thermal Ir ALD process (precursor: (1,5-cyclooctadiene)(ethylcyclopentadienyl)iridium(I), reactant: N2O, substrate: Ir(111)), doses: 10 Pa for 2 s then 100 Pa for 10 s, with 5 s purges, cod: 1,5-cyclooctadiene / a mean-field microkinetic model on rev-vdW-DF2 (worse than guessing on published processes) (remark: this model missed its lab check; the model has no sink for the precursor's carbon, so any that stays limits growth; etching; that may be false, as this functional puts deposition too far uphill; the outcome rests on a by-product's vapour pressure, which is very unsure; etching may be this functional's error) / net Ir deposition per ALD cycle at 400 °C: -1.2 atoms/nm²